First-principles data

Crystal  Case  Functional  Remark  Bond length Cl-Hf (to the adsorbate) [Å]
dimerized Ge(100) (2×1) with a monolayer of Cl, one on each dimer atom  surface Cl atom (bonded to Hf of the adsorbate; 0.1 Å above the adsorbate-free surface's top heavy atom) beside reacted Hf(NMe2)4 (turned into C8H24ClHfN4 (with Cl from the slab, on Ge)), coverage 0.78 per nm²  r2SCAN+rVV10  other products may be lower  2.56